First-principles data

the second transition state in the aqueous cleavage of the Si-O bond of Si(OH)3-OSiH3 (a cluster model of SiO2) by NH2OH (by its O) (3 further explicit waters, etchant at 1 mol/L, associative path; at this point: H transfer) was studied in B3LYP-D4/C-PCM, where its silicon–oxygen separation along the bond to the leaving group equals 1.858 Å and its magnitude of the imaginary vibrational frequency equals 387 1/cm.